Relaxed structures from a DFT study of the gas-phase protolysis MoHCp(CO)3 + HCOOH → Mo(HCOO)Cp(CO)3 + H2

They can include metastable forms and fragments. Learned potentials proposed many of the starting structures.

A free molecule (9 C, 6 H, 1 Mo and 5 O atoms, singlet), relaxed in ωB97X-D3(BJ):
21
pbc="F F F"
Mo -0.219 -0.47 -0.251
C -1.811 0.556 0.989
H -2.85 0.228 0.995
C -0.775 0.106 1.873
H -0.884 -0.634 2.665
C 0.411 0.844 1.576
H 1.386 0.736 2.048
C 0.099 1.748 0.531
H 0.815 2.413 0.049
C -1.257 1.574 0.15
H -1.786 2.136 -0.619
C -1.214 -2.157 0.134
O -1.788 -3.124 0.352
C 1.298 -1.801 0.054
O 2.112 -2.554 0.304
C -1.166 -0.81 -2.007
O -1.743 -0.955 -2.981
O 2.927 0.423 -0.362
C 2.376 0.542 -1.444
H 2.926 0.944 -2.326
O 1.142 0.256 -1.731

The reactants' complex (9 C, 8 H, 1 Mo and 5 O atoms, singlet), relaxed in ωB97X-D3(BJ):
23
pbc="F F F"
Mo -0.511 -0.847 0.206
C -1.545 0.932 1.298
H -2.566 1.241 1.075
C -1.154 -0.041 2.263
H -1.822 -0.593 2.923
C 0.278 -0.117 2.251
H 0.893 -0.745 2.894
C 0.76 0.806 1.28
H 1.797 0.998 1.012
C -0.364 1.451 0.694
H -0.317 2.221 -0.075
C -0.541 -2.756 0.783
O -0.561 -3.852 1.118
C -2.162 -1.433 -0.725
O -3.132 -1.727 -1.26
C 1.027 -1.53 -0.857
O 1.932 -1.882 -1.466
H -0.63 -0.339 -1.422
O 2.367 1.937 -1.25
C 2.072 1.875 -2.416
H 2.657 2.344 -3.232
O 1.005 1.247 -2.914
H 0.518 0.813 -2.181
